DFT results

Compound  Case  Theory  Remark  Quadrupole coupling C_Q of ¹⁷O [MHz]
a-InGaZnO₄ model prepared by cooling at 3 K/ps  O atom (bonded to 2 In, 1 Ga and 1 Zn; 2.51 Å from the defect) at interstitial H (charge -1; as a hydroxyl; nearest metals Zn at 2.3 Å, Ga at 2.3 Å, In at 2.5 Å, Ga at 2.8 Å and In at 2.8 Å)  LAK on r2SCAN geometries  such values missed their lab check; a learned potential made the glass; it may ionize in a larger cell; metals trap two of the electrons, and in HSE06 such forms are almost never as stable as charge +1; the sign means little, as η is near 1  2.65